Formula & Symmetry & Functional & DOS within ~0.4 eV of E$_F$ [states/eV per atom] \\
\hline
WFe2Al & P4/mmm & DFT-LDA & 0.894 \\